Ti3MoC4(010) (C2/m, no. 12), 4.6 Å film / r2SCAN / surface energy per unit area 3.64 J/m2
NaLa2TaO6 (R3, no. 146), neutral point defect Na_La (site 1 of 2), 30-atom cell / B3PW91 (remark: doubtful: the cell, or its vacuum, may be too small for this result) / calculated largest E_g near the Fermi energy 3.140 eV / calculated HOMO-LUMO gap 2.352 eV / highest spin magnetic moment among all atomic sites 0.598 μ_B